Computed values

Crystal, Symmetry, Method, Mean interband ε2 from 800 to 2500 nm
Pd3Ag2Au4, C2/m, DFT-r2SCAN, 20
monoclinic Sc2Ir2Ga3, C2/m, DFT-r2SCAN, 30
DyGa, Cmcm, DFT-r2SCAN, 23
hcp Y, -, DFT-r2SCAN, 25